First-principles data

r2SCAN meta-GGA predicts that Fe$_\text{Cu}$ in CuAu-ordered CuInS$_{2}$ (1 out of 8) has a ΔE$_{sub}$ of 0.6 eV. r2SCAN+D3(BJ) gives Hf$_{2}$SnSe$_{4}$Te$_{2}$ [P3m1, No. 156] a cell parameter a of 3.851 Å and a lattice constant c of 19.35 Å. HSE06 hybrid DFT predicts that Ni$_\text{Ir}$ in Ru$_{2}$IrCo [P$\bar{6}$m2, No. 187] (12.5% Ni doping) (remark: doubtful: the cells may be in different spin or electronic states, so their differences needn't come from the stated change) has a density of electronic states g(E) within roughly 0.4 eV on either side of the Fermi level of 0.635 states/eV per atom, a near-E$_{F}$ spin polarization of -8.19 %, a net magnetic moment of the simulation cell (spin only) of 25.41 μB and a maximum atom-resolved spin moment of 2.368 μB. PET-OMat-S (machine-learned potential) gives MoW2Pt6Cu3 [Cmmm] a K$_{0}$ of 210 GPa. optB88-vdW gives Hg substituting for In (site 1 of 2) in PtPd12In3 [P4/mmm] (1 in 6) a density of electronic states g(E) within roughly 0.4 eV on either side of the Fermi level of 0.975 states/eV per atom. r2SCAN+D3(BJ)-ATM predicts that the (10-10) surface of ScAuIn [P63/mmc] (16.5 Å film) (remark: doubtful: it includes the strain energy of another functional's geometry) has a surface energy γ of 1.5 J m-2. HSE06 hybrid DFT predicts that BaTiO$_{3}$ [C222$_{1}$, No. 20] (remark: doubtful: it includes the strain energy of another functional's geometry) has an enthalpy of formation of -3.2 eV per atom. In the lab, BaTiO3 (P4mm) shows a formation enthalpy of -1659.8 kJ/mol, or -3.4405 eV/atom (298 K). BEEF-vdW gives a (010)-oriented surface of CaY$_{5}$Se$_{6}$ [C2/m, No. 12] (film thickness 18.1 Å) a density of electronic states g(E) within roughly 0.2 eV on either side of the Fermi level of 0.547 states/eV per atom. PET-OMat-S (machine-learned potential) predicts that La$_{2}$YAg$_{6}$Al$_{6}$ [Fmmm, No. 69] has a v$_{t}$ (polycrystal) of 1.842 km s⁻¹ and a Debye temperature Θ$_{D}$ from the average sound velocity of 223.2 K. DFT (PBEsol) predicts that Ni$_{2}$SnSb [Pmmn, No. 59] has a density of electronic states g(E) within roughly 0.4 eV on either side of the Fermi level of 0.487 states/eV per atom. optB86b-vdW gives La$_\text{Sr}$ (15-fold site) in Sr$_{2}$GeO$_{4}$ [Ama2, No. 40] (1 out of 8) a calculated largest gap near E$_{F}$ of 2.273 eV and a calculated energy of the lowest unoccupied state relative to the highest occupied state of 0.145 eV. r2SCAN+D3(BJ) gives a sheet of HBiSe2O6 [Cc] (3 layers) (remark: doubtful) an IP of 5.7 eV.